DFT results

Within PBE+D3(BJ), InB₇P₈ in Pmm2 is found to have a density of states within about 0.4 eV of the Fermi level of 0.087 states/eV per atom.

InTaO₄ in Cmmm (constrained to the InVO₄ lattice) was studied in PW91, where its calculated smallest direct gap equals 2.628 eV.